Formula; Space group; Case; Method; Result; experimental value
LaN (lanthanum nitride); R3m; -; r2SCAN+D4; energy of formation -1.60 eV per atom; LaN (Fm-3m): formation enthalpy -71.5 kcal/mol (298 K)
Mg6Cr2S9; P-31m; -; r2SCAN; volume 17.7 Å³ per atom; -
Co2NiGaSn2; Cmmm; -; a learned potential, on a structure that the potential relaxed and DFT didn't; "volume by a learned potential, on a structure that it relaxed and DFT didn't 15.97 Å³ per atom; formation energy by a learned potential, on a structure that it relaxed and DFT didn't -0.207 eV per atom; energy above rivals by a learned potential, on a structure that it relaxed and DFT didn't 59 meV per atom"; -
Rb2Si4O9; P-1; -; r2SCAN; calculated band gap 4.93 eV; -
Mg2GeP2Se; I-4m2; -; r2SCAN+rVV10; energy of formation -0.68 eV per atom; -
Zr4O5N2(010) surface; Cc; -; r2SCAN; surface energy 2.42 J/m²; -
Fr2Rb2Se; R-3m; -; r2SCAN; "logarithmic mean energy of the phonons that couple in r2SCAN 3.0 meV; product of λ and the phonons' mean square energy 5 meV²"; -
half-Heusler LiMgP; F-43m; (110) surface; r2SCAN+rVV10; surface energy 0.95 J/m²; -